We ran ωB97M-V//r2SCAN+rVV10 with a CCSD(T) cluster correction on the reaction SiH2(g) + CH3* → CH2(SiH3)* (insertion in a surface bond) at a surface C atom at a step's edge on stepped 4H-SiC(0001) surface with bilayer steps, H-terminated except at the reaction site (H* on an C next to the site, 2.62 nm² cell) (remark: not checked against measurements) and found that its transition-state energy relative to the adsorbed state is 1.24 eV and its reverse reaction barrier is 2.90 eV.

We ran r2SCAN+rVV10 on the reaction EtSH → SEt* + H* (by S-H scission; EtSH = ethanethiol) on amorphous Al2O3 with 7.2 OH per nm² (1.11 nm² cell) (remark: this method missed its lab check on barriers; one patch of a glass that a learned potential made; the slab has a lower form) and found that its ΔE‡ (from the adsorbed state) is 0.65 eV and its ΔE‡ relative to the separated reactants is -0.20 eV.

We ran optB88-vdW//r2SCAN+rVV10 on the reaction aniline → NHPh* + H* (by N-H scission, opening one of the surface's Si-N bonds) on β-Si3N4(0001) with 6.0 Si-H/nm² and 6.0 NH/nm² (cell footprint 1.50 nm²) (remark: r2SCAN+rVV10 missed its lab check on barriers) and found that its ΔE‡ (from the adsorbed state) is 1.99 eV and its ΔE‡ relative to the separated reactants is 1.24 eV.

When the reaction SiH4(g) → SiH3* + H* (dissociative adsorption; SiH3 goes to the Ge atom and H to the Si atom) at neighbouring atoms of two dimers in one row (bare Si and bare Ge) on clean Si(001)-2×1 (2.36 nm² cell) is calculated with r2SCAN+rVV10 (remark: this method missed its lab check on barriers; a state with two lone dangling bonds may have a lower, spin-polarized form), the transition-state energy relative to the adsorbed state is 0.51 eV, the ΔETS with reactants at infinite separation as reference is 0.09 eV, the reverse reaction barrier is 1.91 eV and the effective energy barrier (largest climb from any state to any later state on the path) is 0.51 eV.

When the reaction O-H* + SiMe2(NMe2)2 → O-SiMe(NMe2)2* + CH4 (first ligand exchange) on α-cristobalite SiO2(101) with 4.9 single silanols per nm² (1.63 nm² cell) is calculated with r2SCAN+rVV10 (remark: this method missed its lab check on barriers), the transition-state energy relative to the adsorbed state is 2.03 eV, the ΔETS with reactants at infinite separation as reference is 1.04 eV, the backward barrier from the adsorbed products is 3.18 eV and the overall activation energy, largest rise from any state to a later one, with desorption included is 2.03 eV.

When the etch step (*Si)2(*SiCl)SiCl + HCl(g) → (*Si)2SiCl2 + *SiHCl (HCl breaking the Si-Si dimer bond) on Si(100)-(2×1) surface with every surface dimer terminated by one Cl per atom (simulation cell with a 1.18 nm² cross-section parallel to the surface) is calculated with ωB97M-V//r2SCAN+rVV10 with a CCSD(T) cluster correction (remark: r2SCAN+rVV10 missed its lab check on barriers; a lower path may exist), the ΔE‡ relative to the adsorbed state is 1.94 eV, the saddle-point energy relative to the separated reactants is 1.79 eV, the Ea,rev is 1.89 eV and the overall activation barrier (maximum energy increase from any state to a subsequent one) is 1.94 eV.

When the reaction GeH4 → GeH3* + H* on amorphous HfO2 with 6.7 OH per 100 Å² of surface (cell footprint 1.19 nm²) is calculated with HSE06-D3(BJ)//r2SCAN+rVV10 (remark: r2SCAN+rVV10 missed its lab check on barriers; one patch of a glass that a learned potential made), the ΔE‡ (from the adsorbed state) is 1.38 eV and the ΔE‡ relative to the separated reactants is 0.86 eV.

We ran r2SCAN+rVV10 on the reaction Zn(CH3)2(g) → ZnCH3* + CH3* (dissociative adsorption; ZnCH3 goes to the P atom and CH3 to the Ga atom) at the two atoms of one dimer (bare Ga and bare P) on pristine mixed-dimer-terminated GaP(001)-2×4 (cell cross-section 2.36 nm² parallel to the surface) (remark: this method missed its lab check on barriers; no saddle was found; the barrier from the intact adsorbed state is unknown) and found that its activation energy relative to the initial point of the path is 0.00 eV.

We ran r2SCAN+rVV10 on the reaction HfCp(NMe2)3 → Hf(C5H5)(NMe2)2* + NMe2* (HfCp(NMe2)3 = (cyclopentadienyl)tris(dimethylamido)hafnium) on Mo(110) (clean surface) (cell footprint 1.12 nm²) (remark: this method missed its lab check on barriers; crowded by its periodic images) and found that its ΔE‡ (from the adsorbed state) is 0.53 eV and its ΔE‡ relative to the separated reactants is -2.79 eV.

When the reaction SiH2Cl2(g) + H* → SiH2Cl* + HCl(g) (exchange with a surface group; the two bonds swap partners) at a surface Ge atom on hydrogen-covered germanium (110) surface (cell cross-section 1.36 nm² parallel to the surface) is calculated with r2SCAN+rVV10 (remark: not checked against measurements), the transition-state energy relative to the adsorbed state is 2.13 eV, the ΔETS with reactants at infinite separation as reference is 1.87 eV, the backward barrier from the adsorbed products is 1.45 eV and the overall activation energy, largest rise from any state to a later one, with desorption included is 2.13 eV.

When the reaction aniline → C6H6N* + H* (by C-H scission) on Cu(100) (clean surface) (cell footprint 1.01 nm²) is calculated with r2SCAN+rVV10 (remark: this method missed its lab check on barriers), the ΔE‡ (from the adsorbed state) is 1.39 eV and the ΔE‡ relative to the separated reactants is -0.03 eV.

We ran rev-vdW-DF2//r2SCAN+rVV10 on the etch step Cl2(g) → Cl (held as an anion, near the surface but with no covalent bond to it) + Cl (on 1 S) (Cl2 breaking its Cl-Cl bond) on monolayer WS2 (1.39 nm² cell) (remark: not checked against measurements) and found that its ΔE‡ relative to the adsorbed state is 1.35 eV, its saddle-point energy relative to the separated reactants is 1.09 eV, its Ea,rev is 0.03 eV and its overall activation barrier (maximum energy increase from any state to a subsequent one) is 1.35 eV.

When the reaction Ru(EtCp)2 → Ru(EtCp)* + EtCp* (Ru(EtCp)2 = bis(ethylcyclopentadienyl)ruthenium) on amorphous Ta2O5 with 4.7 OH per 100 Å² of surface (cell footprint 1.27 nm²) is calculated with r2SCAN+rVV10 (remark: this method missed its lab check on barriers; a lower path may exist; one patch of a glass that a learned potential made; the slab has a lower form), the ΔE‡ (from the adsorbed state) is 3.00 eV and the ΔE‡ relative to the separated reactants is 1.60 eV.

We ran ωB97M-V//r2SCAN+rVV10 on the ligand transfer O* + NbCl5 → O-NbCl4* + Cl*, which hands Cl to a top In atom (originally bonded to 5 O) on clean In2O3(111) slab with the bixbyite structure (simulation cell with a 1.78 nm² cross-section parallel to the surface) (remark: not checked against measurements; a higher saddle may lie on the way) and found that its ΔE‡ relative to the adsorbed state is 1.02 eV and its saddle-point energy relative to the separated reactants is -2.06 eV.

We ran HSE06-D3(BJ)//r2SCAN+rVV10 on the ligand transfer Cl* + Hacac → acac* + HCl, which hands acac to a top Cu atom (originally bonded to 3 Cl) on CuCl (110) (simulation cell with a 1.60 nm² cross-section parallel to the surface) (remark: r2SCAN+rVV10 missed its lab check on barriers; a lower path may exist; the whole slab distorted, so it may not be the real surface) and found that its ΔE‡ relative to the adsorbed state is 2.16 eV, its saddle-point energy relative to the separated reactants is 1.21 eV and its backward barrier from the adsorbed product state is -0.04 eV.

When the reaction Si-O + HF → Si-F + H-O of one molecule with one Si-O bond in amorphous MgSiO3 (at one 1.62 Å bond picked as typical, with the attacked Si bonded to 4 O, and the leaving O to 1 Si and 2 Mg at angles of 98° and 130° to the bond) is calculated with PBE0-D3(BJ) on r2SCAN+rVV10 geometries (remark: barely checked against measurements; a learned potential made the glass; other bonds change too; probably about 0.2 eV too low, to judge by coupled cluster on molecules; the search is unsure in glasses with a metal; the highest of 2 saddles; includes the molecule's move from another atom, where it may react more easily), the barrier to reaction from the molecule's energetically most favourable state beside the bond is 2.56 eV.

We ran optB88-vdW//r2SCAN+rVV10 on the reaction Ru(EtCp)(dmpd) → Ru(EtCp)* + dmpd* (Ru(EtCp)(dmpd) = (2,4-dimethylpentadienyl)(ethylcyclopentadienyl)ruthenium) at a full inhibitor layer of bis(dimethylamino)dimethylsilane (bound by SiMe2(NMe2)2 → SiC4H12N* + C2H6N*; 1.1 per nm²), less one molecule per cell, on clean (100)-oriented TiN surface (cell footprint 1.78 nm²) (remark: not checked against measurements; from a constrained structure, not a true saddle; its electronic state is in doubt) and found that its ΔE‡ (from the adsorbed state) is 2.43 eV.

When the etch step HF(g) → F (on 1 Ti) + H (on 1 O) (HF splitting its H-F bond, starting over Ti and O) on anatase TiO2(101) without adsorbates (simulation cell with a 1.16 nm² cross-section parallel to the surface) is calculated with ωB97M-V//r2SCAN+rVV10 (remark: not checked against measurements), the ΔE‡ relative to the adsorbed state is 0.26 eV, the saddle-point energy relative to the separated reactants is -0.36 eV and the Ea,rev is 0.82 eV.

When the reaction La-O + H2O → La-OH + H-O of one molecule with one La-O bond in amorphous La2Si2O7 (at one 2.16 Å bond picked for a low transition state, with the attacked La bonded to 6 O, and the leaving O to 3 La at angles of 127° and 138° to the bond) is calculated with r2SCAN on r2SCAN+rVV10 geometries (remark: barely checked against measurements; a learned potential made the glass; other bonds change too; probably about 0.2 eV too low, to judge by coupled cluster on molecules; the search is unsure in glasses with a metal; the attacked bond doesn't fully break; a higher saddle may lie on the way), the barrier to reaction from the molecule's energetically most favourable state beside the bond is 0.63 eV.

We ran r2SCAN+rVV10 on the etch step *WO + *F → WOF(g) (the W is an adatom, and takes F from the terrace) on W(110) with a terrace F density of 3.5 per nm² (simulation cell with a 1.13 nm² cross-section parallel to the surface) (remark: not checked against measurements; a higher saddle may lie on the way; the saddle may be that of another motion) and found that its activation energy is 0.46 eV and its backward barrier from the adsorbed product state is 1.27 eV.

We ran r2SCAN on r2SCAN+rVV10 geometries on the reaction Si-H + H2O → Si-OH + H2 of one molecule with one Si-H bond in amorphous Si:H at 10 at.% H concentration (cell composition H12Si108) (at one 1.49 Å bond picked as typical, with the attacked Si bonded to H at 1.49, H at 1.49, Si at 2.34 and Si at 2.36 Å, and the leaving H to 1 Si) (remark: barely checked against measurements; a learned potential made the glass; probably about 0.2 eV too low, to judge by coupled cluster on molecules) and found that its barrier to reaction from the molecule's energetically most favourable state beside the bond is 0.99 eV.

When the reaction aniline → C6H6N* + H* (by C-H scission) on clean (110)-oriented NiAl surface (cell footprint 0.92 nm²) is calculated with rev-vdW-DF2//r2SCAN+rVV10 (remark: r2SCAN+rVV10 missed its lab check on barriers), the ΔE‡ (from the adsorbed state) is 1.24 eV and the ΔE‡ relative to the separated reactants is 0.26 eV.

When the reaction [C2H3O2]* + HfCl4 → Cl* + [C2H3O2]HfCl3 at a full inhibitor layer of acetic acid (bound by AcOH + OH* → C2H3O2* + H2O; 3.4 per nm²), less one molecule per cell, on amorphous WO3 with 4.1 OH per nm² (a model of tungsten's native oxide) (1.46 nm² cell) is calculated with HSE06-D3(BJ)//r2SCAN+rVV10 (remark: not checked against measurements; a structure isn't fully relaxed; from a constrained structure, not a true saddle; one patch of a glass that a learned potential made), the ΔE‡ (from the adsorbed state) is 1.43 eV.

We ran r2SCAN+rVV10 on the etch step (*AsF)(*F)GaF2 → the surface without it + GaF3(g) (GaF3 leaving; once the site has reacted with 3 F2) on GaAs(110) at zero adsorbate coverage (simulation cell with a 1.35 nm² cross-section parallel to the surface) (remark: not checked against measurements; the products lie above the transition state; the saddle covers only part of the step) and found that its activation energy is 0.31 eV and its overall energy barrier, desorption included (largest energy rise from any state to any later state) is 1.58 eV.

We ran HSE06-D3(BJ)//r2SCAN+rVV10 on the reaction Cl* + H* → HCl(g) (recombinative desorption) at the two atoms of one dimer (Si-Cl and Si-H) on otherwise clean Si0.25Ge0.75(001)-2×1 (cell cross-section 2.51 nm² parallel to the surface) (remark: r2SCAN+rVV10 missed its lab check on barriers; a lower path may exist; no saddle was found; one random arrangement of the alloy) and found that its activation energy is 2.79 eV.

When the reaction NH3(g) → NH2* + H* (dissociative adsorption; NH2 goes to the Ga atom and H to the N atom) at two bonded surface atoms (bare Ga and bare N) on bare GaN(10-10) with an in-plane strain of −3.0% (cell cross-section 1.24 nm² parallel to the surface) is calculated with rev-vdW-DF2//r2SCAN+rVV10 (remark: r2SCAN+rVV10 missed its lab check on barriers), the transition-state energy relative to the adsorbed state is 0.92 eV, the ΔETS with reactants at infinite separation as reference is -0.69 eV and the reverse reaction barrier is 1.65 eV.

We ran ωB97M-V//r2SCAN+rVV10 with a CCSD(T) cluster correction on the reaction PH3(g) + H* → PH2* + H2(g) (exchange with a surface group; the two bonds swap partners) at a surface Sn atom next to Ge on H-covered Ge(001)-2×1 (2.56 nm² cell) (remark: not checked against measurements) and found that its transition-state energy relative to the adsorbed state is 2.10 eV, its ΔETS with reactants at infinite separation as reference is 1.88 eV, its backward barrier from the adsorbed products is 2.33 eV and its overall activation energy, largest rise from any state to a later one, with desorption included is 2.10 eV.

We ran ωB97M-V//r2SCAN+rVV10 on the reaction O-H* + HfCp(NMe2)3 → O-Hf(C5H5)(NMe2)2* + HNMe2 (HfCp(NMe2)3 = (cyclopentadienyl)tris(dimethylamido)hafnium) on amorphous Si2N2O with 1.7 NH2, 3.4 OH and 3.4 NH per nm² (1.18 nm² cell) (remark: r2SCAN+rVV10 missed its lab check on barriers; its edge-sharing tetrahedra may be unusually reactive; one patch of a glass that a learned potential made; the slab has a lower form) and found that its ΔE‡ (from the adsorbed state) is 0.14 eV and its ΔE‡ relative to the separated reactants is -0.89 eV.

We ran HSE06-D3(BJ)//r2SCAN+rVV10 on the reaction SiH2Cl2(g) → SiHCl2* + H* (dissociative adsorption) at the two atoms of one dimer (bare Si and bare Si) on clean Si0.75Ge0.25(001)-(2×1) (cell cross-section 2.41 nm² parallel to the surface) (remark: r2SCAN+rVV10 missed its lab check on barriers; one random arrangement of the alloy) and found that its transition-state energy relative to the adsorbed state is 0.24 eV, its ΔETS with reactants at infinite separation as reference is -0.37 eV, its reverse reaction barrier is 2.09 eV and its effective energy barrier (largest climb from any state to any later state on the path) is 0.24 eV.

We ran r2SCAN+rVV10 on the reaction MoCl5 → MoCl5* (between the inhibitors) at a full inhibitor layer of butylphosphonic acid (bound by BuPO3H2 → PC4H10O3* + H*; 3.8 per nm²) on bare C54-TiSi2(001) (1.57 nm² cell) (remark: not checked against measurements; the adsorbed precursor is ionized, so this holds only at about one per cell; the slab has a lower form; the top may be a constrained point on the way into the layer) and found that its ΔE‡ (from the adsorbed state) is 0.50 eV.

We ran rev-vdW-DF2 on r2SCAN+rVV10 geometries on the reaction Si-O + NH3 → Si-NH2 + H-O of one molecule with one Si-O bond in amorphous SiOC (9 at.% C, no H, modeled as Si42C10O64) (for the bond that gave the lowest TS in the search) (remark: barely checked against measurements; the glass is a bond-switching model; probably about 0.2 eV too low, to judge by coupled cluster on molecules; includes the molecule's move from another atom, where it may react more easily) and found that its barrier to reaction from the molecule's energetically most favourable state beside the bond is 0.87 eV.

We ran RPBE//r2SCAN+rVV10 on the ligand transfer F* + AlCl3 → Cl* + AlFCl2, which hands Cl to a top Al atom (originally bonded to 5 F) on α-AlF3(01-12) at its fivefold-coordinated site (simulation cell with a 1.92 nm² cross-section parallel to the surface) (remark: r2SCAN+rVV10 missed its lab check on barriers; no saddle was found; the ligand ends on another atom) and found that its ΔE‡ relative to the adsorbed state is 1.27 eV.